Computed values

## cubic perovskite BaZrO3, Li_{Zr} defect, 1 out of 8
LDA results
remark: doubtful: it includes the strain energy of another functional's geometry
substitution energy: 11.54 eV